## bare TiN(100) surface, (3-aminopropyl)triethoxysilane adsorbed, 1.16 nm² cell
rev-vdW-DF2//r2SCAN+rVV10 results
remark: not checked against measurements; crowded by its periodic images
energy of molecular adsorption, with negative values meaning bound: -2.52 eV

## amorphous HfO₂ surface bearing 6.7 OH groups per nm², HfCl4 adsorbed on a full inhibitor layer of trimethoxy(propyl)silane (bound by Si(nPr)(OMe)3 + H* → SiC5H13O2* + CH4O; 2.5 per nm²), less one molecule per cell,, 1.19 nm² cell
r2SCAN+rVV10 results
remark: not checked against measurements; includes a rearrangement of the surface; one patch of a glass that a learned potential made
energy of molecular adsorption, with negative values meaning bound: -1.71 eV